Calculated properties

Calculations on one impact of a neutral 25 eV Cl atom on bare monoclinic HfO2(-111) (incident along the normal, aimed at a point 0.1 Å from the highest Hf atom, on a line that passes 1.69 Å from O at the top and 0.10 Å from Hf 0.9 Å below the top, slab at 0 K, depths below the host's highest atom, negative above it) with r2SCAN molecular dynamics (remark: one trajectory, not a mean) yield a potential energy gain after 0.8 fs of -0.10 eV, a potential energy gain after 6.2 fs of -0.23 eV, a potential energy gain after 11.5 fs of -0.58 eV, a potential energy gain after 16.8 fs of -0.88 eV, a potential energy gain after 22.3 fs of 3.62 eV and a potential energy gain after 28.5 fs of 20.63 eV.

With r2SCAN molecular dynamics, we obtain for one impact of a neutral 6.8 eV Xe atom on bare Pt(111) surface (incident axis tilted 30° from the surface normal, two top-layer Pt atoms 2.00 and 1.15 Å off axis, slab T = 0 K, depth from the top host atom (+ below, − above)) (remark: one trajectory, not a mean) a potential energy gain after 1.3 fs of -0.06 eV, a potential energy gain after 24 fs of -0.11 eV, a potential energy gain after 44.4 fs of -0.11 eV, a potential energy gain after 64.9 fs of 0.16 eV, a potential energy gain after 86.4 fs of 1.42 eV and a potential energy gain after 118.7 fs of 3.64 eV.

Calculations on the recoil ejection of SiCl from the surface of (111)-oriented Si slab terminated with one H per top atom and then given 5.2 Cl-for-H substitutions per nm² (SiCl with 3 Si-Si bonds to the surface given 8.998 eV of translational energy straight out along the normal, its Si starting 2.07 Å under the highest atom, single run in a 1.15 nm² cell at 0 K) with r2SCAN molecular dynamics yield a potential energy gain after 9.94 fs of 0.86 eV, a potential energy gain after 20.82 fs of 2.65 eV, a potential energy gain after 35.24 fs of 4.70 eV, a potential energy gain after 50.64 fs of 5.97 eV, a potential energy gain after 72.64 fs of 6.80 eV and a potential energy gain after 99.04 fs of 7.48 eV.

With r2SCAN molecular dynamics, we obtain for the recoil ejection of W from the surface of bare W(100) surface (E_recoil = 8.911 eV, directed along the outward normal, on the topmost W (9 W–W bonds to the slab), A_cell = 0.80 nm², T = 0 K, single run) a potential energy gain after 192.06 fs of 7.75 eV and a potential energy gain after 246.06 fs of 8.10 eV.